Calculated properties

crystal & space group & system & theory & remark & result \\
\hline
•N≡Ga3 center near the interface of HfO2 on GaN(0001) & - & 1.2 Å into the GaN from interface 2, the N face, (000-1), of GaN against HfO2, total charge 0, reaction: N• + H2 → N-H + H & HSE06 & one path at one site in one model; the released atom ends up bonded, not free; not checked against measurements & forward barrier 0.22 eV \\
breaking of the Hf-O bond in a cluster model of HfO2, Hf(OH)F2-OHf(OH)3, on reaction with H3PO4 in the aqueous phase & - & 3 additional explicit water molecules, 1 M etchant, pathway in which the metal first binds the incoming group & LC-ωPBE-D3(BJ)/SMD//B3LYP-D4 & this method missed its lab check; the metal has fewer neighbors than in many solids, so may react far more easily than its film; the metal may hold too few waters; ωB97M-V's barriers on metals are below measured ones; forms with a further bridge, which can be much lower, were left out & Gibbs energy barrier at 25 °C (largest rise from the reactants or any minimum reached first, even off the path) 53.3 kJ/mol; log10 of the Eyring rate per bond in s⁻¹ (25 °C, 1 mol/L of etchant) 3.4 \\
the reactant complex of the gas-phase ligand exchange SiH2ClCH3 + Al(CH3)3 → SiH2(CH3)2 + Al(CH3)2Cl & - & singlet & PW6B95-D3(BJ)//ωB97X-D3(BJ) & not checked against measurements & enthalpy at 298 K relative to the separated reactants -31.3 kJ/mol \\
β-Si3N4(0001) with F and NH coverages of 6.0 and 6.0 nm⁻² & - & etch step (*N)2(*NH)SiF + CF4(g) → (*N)2SiF2 + *NH(CF3) (CF4 breaking the Si-N back bond (to *NH)), computational cell spanning 1.50 nm² in the surface plane & transition-state theory on HSE06-D3(BJ)//r²SCAN+rVV10 with a ωB97M-V cluster correction & r2SCAN+rVV10 missed its lab check on barriers; a structure isn't fully relaxed & log10 of the rate of crossing the barrier in s⁻¹ (from the gas at 1 Torr, per free site, 25 °C) -80.7; log10 of the rate of crossing the barrier in s⁻¹ (from the gas at 1 Torr, per free site, 250 °C) -45.4; log10 of the rate of crossing the barrier in s⁻¹ (from the gas at 1 Torr, per free site, 600 °C) -26.4; log10 of the rate constant of crossing the barrier in s⁻¹ (from the adsorbed state, 25 °C) -73.1; log10 of the rate constant of crossing the barrier in s⁻¹ (from the adsorbed state, 250 °C) -36.9 \\
a rearranged form of amorphous SiO2 with free OH, after adsorbing 0.7 HF per nm² & - & 1.45 nm² cell & rev-vdW-DF2//r²SCAN+rVV10 & a rebuilt layer, which a real surface needn't reach; one patch of a glass that a learned potential made & shift of the vacuum level from the unmodified surface (against the potential deep in the slab) 0.08 eV \\
Y2O3(111) (bixbyite, fluorinated, bridging F at 3.1 nm⁻²) & - & surface O atom (bonded to H and 3 Y; 0.7 Å below the adsorbate-free surface's top heavy atom) beside reacted hexafluoroacetylacetone (enol) (split into C5HF6O2 (on Y) and H (on O)), surface coverage 0.52 nm⁻² & r²SCAN+rVV10 & other products may be lower & bond length O-H 0.96 Å; shortest bond length O-Y 2.33 Å; longest bond length O-Y 2.48 Å \\
amorphous InGaZnO4 bearing 6.9 OH groups per square nanometer & - & C atom (bonded to 3 H and C) of intact adsorbed Pt(MeCp)Me3, surface coverage 0.86 nm⁻² & HSE06 ΔSCF on r²SCAN+rVV10 geometries & not checked against measurements; one small patch, and a learned potential made the glass; the surface is metastable, as it has a lower form; partly dissociated, with a bond stretched by over 18%; a bond of the surface opens & core-level C 1s binding-energy shift (relative to C bonded to 3 H and C in gaseous Pt(MeCp)Me3) -1.07 eV \\
clean β-Ga2O3(010) surface & - & band of the symmetric C-H stretch of CH3 bonded to Si (3 modes per cell) at the reacting site after the step SiMe3(NMe2) → SiMe3* + NMe2*, cell covering 1.4 square nanometres & rev-vdW-DF2 & not checked against measurements; the product may have lower forms & infrared intensity (per cell, field normal to the surface) 1.7 km/mol \\
o-Hf0.5Zr0.5O2(100)/a-SiO2 heterostructure & - & Si atom (bonded to 4 O at 1.59 to 1.65 Å; 1.7 Å from the defect's centre; 0.3 Å into the amorphous SiO2 from the interface) at an O vacancy (charge +2; 1.9 Å into the amorphous SiO2 from the interface) in a stack & HSE06 ΔSCF & atoms' shifts narrowly missed their lab check; one small model of the interface; the alloy is an ordered stand-in; includes a wider rearrangement of the stack; atoms move off their sites; the defect has rebonded away from its first site; the frozen core made Si's shifts 12% too large in test molecules & core-level Si 2p binding-energy shift (relative to the mean line inside the amorphous SiO2 without the defect) -0.43 eV \\
F out-diffusion at the Co/Si-terminated CoSi(100) surface & - & 1.3 F/nm², most stable site at 2.15–4.3 Å depth → most stable site at depth ≤ 2.15 Å & rev-vdW-DF2 & not checked against measurements; the saddle leads to a state with a displaced host atom; not the effective barrier, as the route passes a lower minimum that would trap the atom & energy of the saddle point relative to the starting site (without zero-point energy) 0.05 eV \\
monoclinic ZrO2 & P21/c & Ge on Zr's site next to Sc on Zr's site, charge 0, spin 1/2, about C1 symmetry, nucleus: Zr with 7 O at 2.04 to 2.32 Å, 3.68 Å from the atom with the most spin & r²SCAN on HSE06 geometries & a lower, rearranged state exists; the isotropic part lacks core polarization; in a test radical the isotropic part was over 25% off the all-electron value & axial ⁹¹Zr hyperfine coupling b (A∥ = a + 2b) -1.14 MHz \\
the reaction H2O* + O* → 2 OH* on Al/Co-terminated CoAl(110) precovered with 6.6 AlCl per nm² & - & 0.91 nm² cell & rev-vdW-DF2 & this method missed its lab check on clean surfaces' barriers & reverse activation barrier from the separately adsorbed products 0.54 eV; energy of the transition state less that on the clean surface, both relative to the gas 0.50 eV \\
AbBcBbA BcCaCcB-stacked bilayer WSi2N4 with parallel layer orientation & - & with +2% biaxial strain applied, stacking notation starts at the bottom, capitals mark anions & HSE06 on r²SCAN+rVV10 geometries & not checked against measurements & mean electrostatic potential at the upper layer's atoms minus the lower's 156.3 mV \\
α-quartz GeO2 & P3121 & N on O's site next to N on O's site, charge 0 & r2SCAN & such values missed their lab check & initial-state O 1s binding-energy shift from the perfect crystal (one atom 3.2 Å from the defect's centre, the lower in value of 2 sorts there) 0.12 eV; initial-state O 1s binding-energy shift from the perfect crystal (one atom 3.2 Å from the defect's centre, the higher in value of 2 sorts there) 0.27 eV; initial-state O 1s binding-energy shift from the perfect crystal (mean over 2 atoms 3.6 Å from the defect's centre) 0.05 eV; initial-state O 1s binding-energy shift from the perfect crystal (one atom 3.8 Å from the defect's centre) -0.04 eV; initial-state O 1s binding-energy shift from the perfect crystal (one atom 4.3 Å from the defect's centre) 0.02 eV; initial-state Ge 2p binding-energy shift from the perfect crystal (one atom 4.8 Å from the defect's centre) 0.18 eV \\
isolated W(ads) on biaxially strained Cu(110) (ε = −3%, compressive) & - & - & transition-state theory on RPBE with r²SCAN+rVV10's prefactor & not checked against measurements; the adatom is metastable, as it's lower once it enters or rearranges the surface; the adatom is partly embedded, or the surface buckles under it; the prefactor is assumed, and may be tenfold off & rate per path of exchange with a surface atom (25 °C) 1.1e+10 s⁻¹; rate per path of exchange with a surface atom (100 °C) 3.9e+10 s⁻¹; rate per path of exchange with a surface atom (250 °C) 1.7e+11 s⁻¹ \\
(110) face of zinc-blende ZnS covered with one H2S per outermost zinc atom, with one in three molecules dissociated into SH and H & - & band of the rock of SH2 bonded to Zn (mixed with the wag of SH2 bonded to Zn; the lower in wavenumber of 2 such; one mode per cell) at the reacting site after the step S-H* + HfCl4 → S-HfCl3* + HCl, cell covering 1.2 square nanometres & PBEsol & the product may have lower forms & harmonic wavenumber 631 cm-1 \\
Rh interstitial in a-La2Si2O7 & - & ground-state site in each structural model, averaged over models & r²SCAN+rVV10 on r²SCAN geometries & not checked against measurements; a learned potential made the glass & transition level above valence band (+3/+2) 1.29 eV; transition level above valence band (+2/+1) 1.74 eV; transition level above valence band (+1/0) 2.83 eV; transition level above valence band (0/-1) 3.13 eV \\
wurtzite Zn0.67Mg0.33O with Al on 12.5% of the cation sites and compensating vacancies on 6.25% of the cation sites & - & stress-free, one quasi-random Zn23Mg16Al6O48 cell, uniform polarization reversal through the layered hexagonal structure & r²SCAN+rVV10 & - & volume per cation site (at the transition state) 22.09 Å³; c/a ratio (at the transition state) 1.400; calculated band gap (at the transition state) 2.14 eV \\
Si dangling bond (three C back bonds) near the interface of SiO2 with the polar faces of 4H-SiC & - & 0.8 Å into the 4H-SiC from interface 1, the Si face, (0001), of 4H-SiC against SiO2, total charge 0, reaction: Si• + H2S → Si-SH + H & r²SCAN+rVV10 & one path at one site in one model; the end is hardly a minimum; not checked against measurements & reaction energy (final less initial state) 1.55 eV \\
amorphous mixed oxide of indium, gallium and zinc in the atomic proportions 10:1:1 & - & In atom (bonded to 4 O; to 5 O without the defect; 2.46 Å from the defect) at an O vacancy (charge 0; the missing O was bonded to 2 In, 1 Ga and 1 Zn; nearest metals In at 1.4 Å, Ga at 1.7 Å, In at 2.5 Å, Zn at 2.6 Å and In at 3.5 Å) & r2SCAN & not checked against measurements; a learned potential made the glass; with the core hole its sign may differ & initial-state In 1s binding-energy shift (relative to its element's mean in the defect-free film) 0.06 eV; initial-state In 1s binding-energy shift (relative to the same atom without the defect) 0.27 eV \\
amorphous GeSe & - & reaction Ge-Ge + H2O → Ge-OH + H-Ge of one molecule with one Ge-Ge bond, at one 2.47 Å bond picked as typical, with the attacked Ge bonded to 2 Se and 2 Ge, and the leaving Ge to 2 Se and 2 Ge at angles of 91°, 102° and 151° to the bond & r²SCAN+rVV10 & not checked against measurements; a learned potential made the glass & energy of the molecule beside the bond before it reacts (relative to the free gas and the empty glass) -0.53 eV \\
4H-SiC(0001), with one OH on each top Si atom & - & recoil ejection of C from the surface, kick along the outward normal to the C atom, which has 4 C-Si bonds to the surface and lies 2.67 Å below the highest atom, 0.98 nm² cell at 0 K & PBEsol on r²SCAN geometries & not checked against measurements & frozen-atom removal energy (to take neutral C far away with every atom frozen) 13.63 eV \\
alpha-Al2O3 & No. 167 & O-site vacancy paired with O-site F (VO–FO), total magnetic moment 0 μB for q = +3 and 1 μB for q = +2, metastable configuration at q = +2 & HSE06 & the pair isn't bound at some charges; from an extrapolated curve; such barriers missed their lab check, and real ones can be far lower & classical capture barrier from the configuration-coordinate curves (electron capture at charge +3) 1.40 eV \\
H-decorated V_N near the interface between Al2O3 and GaN(0001) & - & 0.9 Å deep in GaN, interface 2, N-face (000-1) GaN/Al2O3 & HSE06 & one site in one model; the passivant doesn't stay bonded at the defect; an unsure charge correction; this method missed its lab check & transition level above valence band of GaN (+4/+2) 0.76 eV; transition level above valence band of GaN (+2/0) 2.69 eV \\